| formula | symmetry | case | method | remark | result |
|---|---|---|---|---|---|
| AlN | - | vacancy on the Al sublattice, charge state -3, free-carrier scattering neglected, directionally averaged | HSE06 (partly with r²SCAN force constants) + T-matrix and Boltzmann transport | the same calculation in r2SCAN missed its lab check on dopants that give free carriers; the defect's scattering is probably a little low; a lower structure may have been missed; this charge state may not be the stable one | κL at 300 K with 1 × 10¹⁷ defects/cm³ 339 W/m-K; 300 K lattice thermal conductivity at a defect density of 1E18 cm-3 331 W/m-K; κ_lat(300 K) at a defect concentration of 1×10¹⁹ cm⁻³ 276 W/m-K; κph (T = 300 K, N_def = 1 × 10²⁰ cm⁻³) 136 W/m-K; lattice thermal conductivity at 300 K for a defect concentration of 1 × 10²¹ cm⁻³ 42.7 W/m-K |
| 3C-SiC | F-43m | In on C's site, charge +2, 3 unpaired electrons, no free-carrier scattering, 1e20 defects/cm³ | r²SCAN + T-matrix and Boltzmann transport | this method missed its lab check on dopants that give free carriers; the defect's scattering is probably a little low; leaves out scattering by the defect's spin or reorientation; may not be converged in the phonon mesh | κ_lat at 300 K with boundary scattering (L = 20 nm) 28.1 W/m-K; κ_lat at 300 K with boundary scattering (L = 100 nm) 60.0 W/m-K; κ_lat at 300 K with boundary scattering (L = 1000 nm) 96.9 W/m-K |
| alpha-Al2O3 | R-3c, #167 | Si on the O site (Si_O), q = +4, Si relaxed off-site to a vacancy–interstitial-like geometry, no electron–phonon scattering, defect density 1e20 cm⁻³, isotropic average | PBEsol (partly with r²SCAN force constants) + T-matrix and Boltzmann transport | the same calculation in r2SCAN missed its lab check on dopants that give free carriers; the defect's scattering is probably a little low | κ_lat at 300 K with boundary scattering (L = 20 nm) 8.95 W/m-K; κ_lat at 300 K with boundary scattering (L = 100 nm) 13.2 W/m-K; κ_lat at 300 K with boundary scattering (L = 1000 nm) 19.1 W/m-K |
| cubic diamond (C) | - | Mn on C's site, charge -1, no free-carrier scattering | PBEsol (partly with r²SCAN force constants) + T-matrix and Boltzmann transport | the same calculation in r2SCAN missed its lab check on dopants that give free carriers; from a small supercell, whose images affect the defect strongly | κL at 300 K with 1 × 10¹⁷ defects/cm³ 2290 W/m-K; 300 K lattice thermal conductivity at a defect density of 1E18 cm-3 2140 W/m-K; κ_lat(300 K) at a defect concentration of 1×10¹⁹ cm⁻³ 1530 W/m-K; κph (T = 300 K, N_def = 1 × 10²⁰ cm⁻³) 610 W/m-K |